Task: estimate the DFT-HSE06 result for m-phase Hf0.5Zr0.5O2 (P21/c) containing aluminum at 12.5% and niobium at 12.5% of all cations (zero stress, one Hf12Zr12Al4Nb4O64 special quasirandom structure (SQS)) (remark: not checked against measurements).
Answer: mean electronic dielectric constant 4.43

Q: What does DD-PBE0 give for Cl interstitial in amorphous In-Zn-O (In:Zn = 1:5) (at a site where it rests at charge -1 as a chloride ion, with Cl bonded to Zn at 2.45 Å, Zn at 2.46 Å, Zn at 2.51 Å, In at 2.73 Å, Fermi level at the conduction band minimum, against ½Cl2) (remark: a learned potential made the glass; not checked against measurements; one site in one model)?
A: The charged-state formation energy (q = -1) is -0.85 eV.

Task: estimate the r²SCAN+rVV10 result for the reaction O-H* + CCTBA → O-Co2(CO)6(C6H10·H)* (CCTBA = dicobalt hexacarbonyl tert-butylacetylene) on a-SiO2 with an OH site density of 4.1 sites/nm² (lateral cell area: 1.45 nm²) (remark: not checked against measurements; one patch of a glass that a learned potential made; the reference surface relaxed to a lower form; the slab has a lower form).
Answer: energy of the adsorbed products relative to the separated reactants -0.41 eV

Task: estimate the r²SCAN-D4//ωB97X-D3(BJ) result for the reactant complex of the gas-phase abstraction TiCpCl3 + CH3 → TiCpCl2 + CH3Cl (spin multiplicity 2) (remark: not checked against measurements).
Answer: relative enthalpy at 298 K (vs. separated reactants) -3.8 kJ/mol